With mTASK, we obtain for a MgZrN2(110) slab (I41/amd, No. 141) (film thickness 11.0 Å) a computed band gap of 1.78 eV.

Calculations on HfZr2O (C2, No. 5) with DFT-PBEsol yield a computed band gap of 0.00 eV.

Calculations on a V2CoPd(110) slab (P4/mmm, No. 123) (film thickness 7.4 Å) with DFT-r2SCAN yield a computed band gap of 0.00 eV.

With HSEsol, we obtain for CoSn4 (Ccce, No. 68) a computed band gap of 0.00 eV.